Simulation summary

compound	space group	theory	remark	result
RbLiZrBr$_6$	P$\bar{3}$1c, trigonal	r²SCAN+rVV10	-	calculated least direct gap 3.34 eV
Cu(HSeO$_3$)$_2$·2H$_2$O	P2$_1$/c, monoclinic	r²SCAN+rVV10	-	calculated least direct gap 1.94 eV
Cs2NaSmCl6	Fm-3m	hybrid DFT (HSE06)	4f levels left out	calculated least direct gap 6.40 eV
Li$_3$Tl(NO$_3$)$_4$	R32, rhombohedral	hybrid DFT (HSE06)	-	calculated least direct gap 4.51 eV; calculated band gap with spin-orbit coupling 4.40 eV; calculated least direct gap with spin-orbit coupling 4.44 eV
RaRhF$_6$	R$\bar{3}$m, rhombohedral	DFT (r2SCAN)	-	calculated least direct gap 0.42 eV; calculated band gap with spin-orbit coupling 0.41 eV
MgVO$_3$	Cmcm, orthorhombic	GW (G0W0@r²SCAN)	-	calculated least direct gap 3.59 eV; calculated band gap with spin-orbit coupling 3.59 eV; quasiparticle weight at valence top 0.70; quasiparticle weight at conduction bottom 0.72
Tl$_2$PbI$_2$Cl$_2$	I4/mmm, tetragonal	hybrid DFT (HSE06)	-	calculated least direct gap 2.98 eV; calculated band gap with spin-orbit coupling 2.02 eV; calculated least direct gap with spin-orbit coupling 2.02 eV
MgGa$_2$S$_4$	P$\bar{4}$2m, tetragonal	hybrid DFT (HSE06)	-	calculated least direct gap 3.27 eV; calculated band gap with spin-orbit coupling 3.24 eV
Zn6O(BO3)3(OH)	R3c	hybrid DFT (HSE06)	-	calculated least direct gap 4.85 eV; calculated band gap with spin-orbit coupling 4.75 eV
Ag$_2$ZnSnTe$_2$S$_2$	Fmm2, orthorhombic	GW (G0W0@HSE06)	-	calculated least direct gap 0.60 eV; quasiparticle weight at valence top 0.72; quasiparticle weight at conduction bottom 0.74
TlPmMo$_2$O$_8$	P4/nnc, tetragonal	DFT (r2SCAN)	4f levels left out	calculated least direct gap 3.80 eV; calculated band gap with spin-orbit coupling 3.73 eV; calculated least direct gap with spin-orbit coupling 3.75 eV
ordered LiI$_{0.8}$Br$_{0.2}$	P3m1, trigonal	r²SCAN+rVV10	-	calculated least direct gap 4.60 eV; calculated band gap with spin-orbit coupling 4.27 eV
K$_2$ZnCoF$_6$	Fm$\bar{3}$m, cubic	hybrid DFT (HSE06)	-	calculated least direct gap 5.17 eV
Sm(NH$_2$SO$_3$)$_3$·H$_2$O	P$\bar{1}$, triclinic	hybrid DFT (HSE06)	4f levels left out	calculated least direct gap 7.09 eV
KMo(SO$_4$)$_2$	P$\bar{3}$, trigonal	r²SCAN+U	-	calculated least direct gap 4.59 eV
BaEuMgSb2	Cmc21	hybrid DFT (HSE06)	-	calculated least direct gap 0.57 eV
CaZnAsI	R$\bar{3}$m, rhombohedral	hybrid DFT (HSE06)	-	calculated least direct gap 1.51 eV; calculated band gap with spin-orbit coupling 1.38 eV; calculated least direct gap with spin-orbit coupling 1.38 eV
CsCo$_2$InCl$_8$	R$\bar{3}$, rhombohedral	hybrid DFT (HSE06)	-	calculated least direct gap 3.76 eV
Rb$_2$Pb$_2$Se$_2$S	C2/m, monoclinic	hybrid DFT (HSE06)	-	calculated least direct gap 1.83 eV; calculated band gap with spin-orbit coupling 1.14 eV; calculated least direct gap with spin-orbit coupling 1.45 eV
Tl$_2$Cu$_2$ThSe$_4$	C2/m, monoclinic	hybrid DFT (HSE06)	-	calculated least direct gap 1.75 eV; calculated band gap with spin-orbit coupling 1.65 eV; calculated least direct gap with spin-orbit coupling 1.74 eV
SrCuPdF$_6$	P312, trigonal	hybrid DFT (HSE06)	-	calculated least direct gap 4.14 eV
CaZn3(CO3)4	R32	hybrid DFT (HSE06)	-	calculated least direct gap 6.20 eV; calculated band gap with spin-orbit coupling 6.00 eV
CsBaNbSe4	P21/m	hybrid DFT (HSE06)	-	calculated least direct gap 2.65 eV; calculated band gap with spin-orbit coupling 2.52 eV
Fr$_2$RbGdF$_6$	Fm$\bar{3}$m, cubic	hybrid DFT (HSE06)	-	calculated least direct gap 7.54 eV; calculated band gap with spin-orbit coupling 7.33 eV
AcVAsO$_6$	P312, trigonal	r²SCAN+U	-	calculated least direct gap 1.52 eV; calculated band gap with spin-orbit coupling 1.46 eV
RbCu$_2$Sc$_3$Te$_6$	C2/m, monoclinic	hybrid DFT (HSE06)	-	calculated least direct gap 1.03 eV; calculated band gap with spin-orbit coupling 0.48 eV; calculated least direct gap with spin-orbit coupling 0.92 eV
SrYGa	Pnma, orthorhombic	hybrid DFT (HSE06)	-	calculated least direct gap 0.30 eV; calculated band gap with spin-orbit coupling 0.29 eV; calculated least direct gap with spin-orbit coupling 0.30 eV
K2Nb3Cl9	C2/m	hybrid DFT (HSE06)	-	calculated least direct gap 1.56 eV; calculated band gap with spin-orbit coupling 1.52 eV
RbFeCl₄ (rubidium tetrachloroferrate(III))	Pnma	hybrid DFT (HSE06)	-	calculated least direct gap 3.69 eV
RbKAu$_4$P$_2$	I$\bar{4}$m2, tetragonal	hybrid DFT (HSE06)	-	calculated least direct gap 0.96 eV; calculated band gap with spin-orbit coupling 0.80 eV; calculated least direct gap with spin-orbit coupling 0.80 eV
Rb$_2$NaTlBr$_4$	P2/m, monoclinic	hybrid DFT (HSE06)	-	calculated least direct gap 4.49 eV; calculated band gap with spin-orbit coupling 4.14 eV; calculated least direct gap with spin-orbit coupling 4.28 eV
Sr$_2$H$_2$IBr	P4mm, tetragonal	hybrid DFT (HSE06)	-	calculated least direct gap 4.53 eV; calculated band gap with spin-orbit coupling 4.34 eV; calculated least direct gap with spin-orbit coupling 4.41 eV